NH2 on θ-TaN(0001) with a full NH layer in place of the next N layer, 1.12 intact molecules per nm² by RPBE (remark: an idealized termination; at best metastable, as a reacted form is lower in r2SCAN+rVV10; a bond of the surface opens) => shortest N–N adsorbate–surface bond 1.44 Å